{"formula": "aqueous cleavage of the Si-O bond of Si(OH)3-OAl(OH)3⁻ (a cluster model of a silicate of Al) by water (helped by H3PO4)", "case": "3 added explicit waters, c(etchant) = 1 mol/L, along the associative path", "xc": "ωB97M-V/SMD//B3LYP-D4", "remark": "this method missed its lab check; the change with temperature is unreliable; the metal has fewer neighbors than in many solids, so may react far more easily than its film; the metal may hold too few waters; forms with a further bridge, which can be much lower, were left out", "log10 of the pseudo-first-order Eyring rate constant per bond in s⁻¹ at 80 °C and 1 mol/L etchant": 1.8, "log10 of the pseudo-first-order Eyring rate constant per bond in s⁻¹ at 160 °C and 1 mol/L etchant": 1.9}
{"formula": "bare (100) surface of MgO", "case": "ordered monolayer of the amine C6H7N (R-NH2 → RNH2*, R = phenyl), 2-molecule cell, 3.79 molecules/nm²", "xc": "BEEF-vdW on rev-vdW-DF2 geometries", "remark": "this kind of calculation missed its lab check; such changes were mostly too negative", "ΔWF upon coating (vacuum-level offset, band bending not included) [eV]": -0.53}
{"formula": "an antiparallel bilayer of GaSe-type AlS in AbbA CbbC stacking", "case": "sites lettered from the bottom, anions in capitals", "xc": "rev-vdW-DF2", "remark": "not checked against measurements", "calculated electronic band gap [eV]": 1.87}
{"formula": "pristine Si₀.₅Ge₀.₅(100) with buckled dimers in a p(2×2) arrangement", "case": "Cl atom (in Cl3Si; bonded to Si; one of 3 alike) of reacted SiCl4 (split into Cl3Si (on Ge) and Cl (on Si)), adsorbed at a surface density of 0.82 × 10¹⁴ per cm²", "xc": "PBEsol ΔSCF on r²SCAN+rVV10 geometries", "remark": "not checked against measurements; one random arrangement of the alloy; other products may be lower", "Cl 2p3/2 BE shift (reference: Cl attached to Si in SiCl₄ vapor) [eV]": -2.06}
{"formula": "Ge_i in amorphous Si₂N₂O", "case": "charge state +1, ground-state site in each structural model, averaged over models", "xc": "r²SCAN", "remark": "this method missed its lab check; a learned potential made the glass; the guest binds to a flaw of the glass in some cells", "shortest interatomic distance from Ge [Å]": 1.83}
{"formula": "Langmuir–Hinshelwood step Si₂H₆* + Cl* → SiH₃SiH₂* + HCl* on Cl-precovered (9.2 Cl per nm²), Si-terminated TaSi₂(10-12)", "case": "in-plane cell area 1.53 nm²", "xc": "RPBE//rev-vdW-DF2", "remark": "not checked against measurements; the surface itself rearranges; the layer rearranges into a lower form than its reference; it may split as it lands; the layer rearranges into a higher form than its reference, and a lower one may exist; an adsorbed state may be short-lived; the layer has a lower arrangement that the search missed; may include a further rebuilding of the surface; the layer is metastable", "ΔE_rxn (species adsorbed separately) [eV]": 0.80}
{"formula": "vacancy-compensated C-doped Hf₀.₅Zr₀.₅O₂ (monoclinic, P21/c) with 3.12% C on anion sites and 3.12% vacancies on O sites", "case": "unstressed, disorder represented by a single Hf₁₆Zr₁₆C₂O₆₀ quasirandom cell", "xc": "HSE", "remark": "not checked against measurements", "calculated electronic band gap (counting any defect levels) [eV]": 3.69}
{"formula": "perovskite SrTiO3 with 6 Ca for Sr and 6 Zr for Ti in 8 formula units", "case": "one quasi-random cell, stress-free, space group P1", "xc": "r²SCAN+rVV10", "remark": "not checked against measurements", "average bond length dav of Ti [Å]": 1.952, "shortest Ti bond length [Å]": 1.828, "effective number of nearest neighbors around Ti": 5.3, "largest Ti displacement magnitude u_max from ideal positions [Å]": 0.16, "largest O displacement magnitude u_max from ideal positions [Å]": 0.71}
{"formula": "the reaction SiH3Cl* → SiH2Cl* + H* on Si-terminated tetragonal WSi2(112) precovered with 14.5 Si per nm²", "case": "1.24 nm² cell", "xc": "optB88-vdW//rev-vdW-DF2", "remark": "not checked against measurements; the surface itself rearranges; the layer rearranges into a lower form than its reference; an adsorbed state may be short-lived; the search may have missed a lower arrangement of the layer", "ΔE_rxn (species adsorbed separately) [eV]": -1.63}
{"formula": "bare (001) surface of C54-TiSi₂", "case": "N atom (bonded to 2 C and Hf; one of 2 alike) of intact adsorbed Hf(NEtMe)4, adsorbed at a surface density of 0.64 × 10¹⁴ per cm²", "xc": "RPBE ΔSCF on r²SCAN+rVV10 geometries", "remark": "its lab check passed, but had no case like this; the thin slab distorts; the surface is metastable, as it has a lower form; the hole is probably overscreened in this small cell; a charge-transfer final state, so the main line may lie higher", "binding energy of the N 1s photoemission line (zero at the Fermi level, calibrated using one measured line) [eV]": 398.22}
{"formula": "gas-phase reaction SiCl₂F₂ + HF → SiClF₃ + HCl", "xc": "r²SCAN-D4//ωB97X-D3(BJ)", "enthalpy change from reactants to products at 298 K [kJ mol⁻¹]": -57.4}
{"formula": "aqueous oxidation of the Si-Sb bond of SiF3-SbH2 (a cluster model of antimony-doped silicon) by H2O2", "case": "stepwise oxidative pathway, 1 M etchant, 3 added explicit waters", "xc": "ωB97M-V/SMD//B3LYP-D4", "remark": "this method missed its lab check", "Eel(reactant complex) − Eel(separated reactants) [kJ mol⁻¹]": -22.3, "ΔEel(separated reactants → TS1, Si–O formation + H transfer) [kJ mol⁻¹]": -14.4, "adduct-intermediate electronic energy measured from the reactants at infinite separation [kJ mol⁻¹]": -21.8, "electronic energy of the second transition state relative to the separated reactants, Sb-O forms, Si-Sb breaks, O-O breaks and H transfer [kJ mol⁻¹]": 7.1, "electronic energy change from the isolated reactants to the product complex [kJ mol⁻¹]": -482.8}
{"formula": "zinc-blende-type ZnO alloyed with Al, with cation-site fractions of 4.17% Al and 2.08% compensating vacancies", "case": "unstressed, disorder represented by a single Zn₄₅Al₂O₄₈ quasirandom cell", "xc": "r²SCAN", "unit-cell parameter a [Å]": 4.542}
{"formula": "added sulfur atom in amorphous Ti₃₅Al₁₅N₅₀", "case": "strongest binding site in one cell, Ti neighbor distances 2.32/2.43/2.52/2.55 Å", "xc": "r²SCAN", "remark": "a most stable site has a host atom moved to another place, and a lower one may have been missed; a learned potential made the glass", "vibrational frequency ν_min of S (lowest of 3 modes, fixed host) [cm⁻¹]": 226, "ν2 of S (fixed host, ν1 ≤ ν2 ≤ ν3) [cm⁻¹]": 259, "highest of the three S vibrational frequencies with host atoms fixed [cm⁻¹]": 354}
{"formula": "reaction COH* → OH* + C* on Al/Cu-terminated η2-CuAl(001) (axes b < c < a)", "xc": "r²SCAN+rVV10//rev-vdW-DF2", "remark": "the same calculation in rev-vdW-DF2 missed its lab check", "activation energy (Ea) relative to the adsorbed reactant state [eV]": 0.11}
{"formula": "polar orthorhombic (Pca21) HfO₂ with Y on 6.25% of the cation sites and compensating vacancies on 1.56% of the O sites", "case": "(001) film, 0% biaxial strain, Hf₃₀Y₂O₆₃ SQS cell, homogeneous polarization switching with polar and spacer layers interchanged", "xc": "HSE06 on r²SCAN+rVV10 geometries", "remark": "not checked against measurements", "polarisation switching barrier [meV per formula unit]": 60.6}
{"formula": "Si_Hf near the interface of amorphous SiO₂ capped with orthorhombic Hf₀.₅Zr₀.₅O₂(100)", "case": "o-Hf₀.₅Zr₀.₅O₂, d = 6.3 Å from interface 1, 7 O neighbours", "xc": "HISS", "remark": "one site in one model; the same calculation in HSE06 missed its lab check", "effective U for charge state 0 [eV]": 4.34, "effective U for charge state -1 [eV]": -0.05}
{"formula": "O vacancy near the (1-100)-oriented 4H-SiC/SiO₂ interface", "case": "z = 2.0 Å into a-SiO₂ (z = 0 at interface 1), bonding neighbors: 2 Si", "xc": "HISS", "remark": "one site in one model; a nearby site is lower; a lower state of another sort isn't counted; the same calculation in HSE06 missed its lab check", "effective U for charge state +1 [eV]": -0.59}
{"formula": "amorphous HfF4", "case": "ligand transfer F* + CCl4 → Cl* + CFCl3, which hands Cl to a top Hf atom (originally bonded to 6 F), 1.39 nm² cell", "xc": "HSE06-D3(BJ)//r²SCAN+rVV10", "remark": "not checked against measurements; one site of one small amorphous model", "pre-reaction adsorption energy, negative for a bound state [eV]": -0.45, "reaction energy from the separated reactants to the separated products [eV]": -0.08, "reaction energy before product desorption, relative to the separated reactants [eV]": -0.22, "reaction energy of the product desorption step [eV]": 0.14}
{"formula": "solution-phase reaction HOCl + SiH(OH)₂(GeH₃) → HCl + SiH(OH)₂(OGeH₃) (solvent: water)", "case": "undissociated solutes at 1 mol L⁻¹ in pure water, no explicit solvent molecules", "xc": "LC-ωPBE-D3(BJ)/SMD//B3LYP-D4", "remark": "checked against only a few measurements", "reaction free energy at 25 °C [kJ mol⁻¹]": -386.6}
{"formula": "W at the (114)[1-10] Σ9 STGB of fcc Ir", "case": "replacing Ir, 3.19 solute atoms per nm²", "xc": "r²SCAN", "remark": "a lower structure may exist", "minimum W–Ir separation [Å]": 2.65, "minimum W–W separation [Å]": 2.72, "Bader charge of the W solute [e]": 1.16, "normal expansion relative to the clean grain boundary [Å]": 0.01}
{"formula": "beta-Si₃N₄", "case": "complex formed by H in an interstitial position and a N-site vacancy, N sublattice position coordinated by 3 Si atoms, mean separation 1.73 Å, total spin magnetization 1 μB (charge state +1), 0 μB (charge state 0), metastable state of the +1 defect", "xc": "r²SCAN", "remark": "one charge is never the lowest (negative U)", "configuration coordinate displacement ΔQ for the +1/0 transition [amu^½ Å]": 2.76, "ΔR_max between charge states +1 and 0 [Å]": 0.34}
{"formula": "a single Sb adatom on Si(111), with one F on each top Si atom", "xc": "r²SCAN+rVV10", "remark": "not checked against measurements; the adatom is metastable, as it's lower once it enters or rearranges the surface; an idealized termination", "Ead, free-atom reference (negative for exothermic adsorption) [eV]": -0.118}
{"formula": "AlSb", "sg": "F-43m, cubic", "case": "cleavage along the (111) plane, cleavage between adjacent Al and Sb planes spaced 2.67 Å apart", "xc": "r²SCAN", "max. atomic magnetic moment (rigid opening displacement δ = 1.9 Å) [μ_B]": 0.20, "max. atomic magnetic moment (rigid opening displacement δ = 2.6 Å) [μ_B]": 0.23, "max. atomic magnetic moment (rigid opening displacement δ = 3.6 Å) [μ_B]": 0.23}
{"formula": "Ti₂N", "sg": "P4₂/mnm, tetragonal", "case": "anti-rutile-type structure, in tension along [001], other stresses relaxed", "xc": "r²SCAN", "smallest Christoffel matrix eigenvalue ρv² over all directions at 22.5% tensile strain [GPa]": 22.9}
{"formula": "CaF₂", "sg": "Fm-3m, cubic", "case": "complex formed by a F-site vacancy and Na at the Ca position, charge 0, atom: Na with 7 F at 2.28 to 2.40 Å, part of the defect", "xc": "PBEsol ΔSCF on r²SCAN geometries", "remark": "such values missed their lab check, which had only other elements", "Na 1s core-level binding energy shift relative to substitutional Na on the Ca site in charge state -1 [eV]": 0.47}
{"formula": "dissociation step *CH₃CCCHCCHCH → *CHCHCCHC + *CH₃C on the (110) facet of CoSi₂ terminated by both Co and Si", "xc": "r²SCAN+rVV10//rev-vdW-DF2", "remark": "not checked against measurements", "ΔE_rxn (species adsorbed separately) [eV]": -0.14}
{"formula": "InP(001)-2×2:H", "case": "neutral Se atom on P's site, one hydrogen bonded to each dimer, in-plane cell area 1.39 nm²", "xc": "rev-vdW-DF2//r²SCAN+rVV10", "remark": "r2SCAN+rVV10 missed its lab check", "segregation energy E(atomic layer 3) − E(atomic layer 9) [eV]": -0.24, "E_seg (atomic layer 9 → 5, negative = favorable) [eV]": -0.14, "segregation energy E(atomic layer 7) − E(atomic layer 9) [eV]": -0.08}
{"formula": "baddeleyite (ZrO₂)", "case": "complex formed by Ta at the Zr position and Ga at the Zr position, charge +1, spin 1/2, about C1 symmetry, nucleus: Ta with 7 O at 1.95 to 2.26 Å, part of the defect, 4.1 Å from the atom with the most spin", "xc": "HSE", "remark": "transition-metal guests' couplings missed their lab check; a lower, rearranged state exists; the isotropic part lacks core polarization; in a test radical the isotropic part was over 25% off the all-electron value", "dipolar hyperfine coupling constant of ¹⁸¹Ta (T in A∥ = a_iso + 2T) [MHz]": 0.26}
{"formula": "amorphous mixed oxide of indium, gallium and zinc in the atomic proportions 1:1:2", "case": "O atom (bonded to 1 In, 1 Ga and 2 Zn at 1.82 to 2.26 Å), sample 8, generated by quenching, no defect introduced", "xc": "LAK on r²SCAN geometries", "remark": "such values missed their lab check; a learned potential made the glass", "¹⁷O quadrupolar coupling constant C_Q [MHz]": 4.42}
{"formula": "Os", "sg": "P6₃/mmc, hexagonal", "case": "Cr diffusion via vacancies, Os-site substitutional–vacancy pair, vacancy also on the Os site", "xc": "RPBE on r²SCAN geometries", "local magnetic moment on Cr in the transition state [μ_B]": 0}
{"formula": "a-InGaZnO₄ terminated by OH at an areal density of 6.9 nm⁻²", "case": "band of the O-H stretch of hydrogen-bonded OH bonded to two Zn (one mode per cell) at the reacting site after the step O-H* + Si(OEt)4 → O-Si(OEt)3* + EtOH, in-plane cell area of 1.2 nm²", "xc": "GGA-PBEsol", "remark": "not checked against measurements; one small patch, and a learned potential made the glass; the product may have lower forms; rough, from few k-points", "IR intensity per cell summed over both in-plane directions [km/mol]": 430}